DFT results

PBEsol run on α-cristobalite SiO2(101) with 4.9 single silanols per nm², band of the Si-O stretch of OH bonded to Si and Sn (one mode per cell) at the reacting site before the step Sn-O-H* + HfCl4 → Sn-O-HfCl3* + HCl (earlier: SnCl4 binds at O-H and loses Cl as HCl, then H2O replaces the grafted group's Cl with OH, releasing HCl (three times)), 1.6 nm² cell (remark: not checked against measurements) finished: out-of-plane IR intensity per cell = 38 km/mol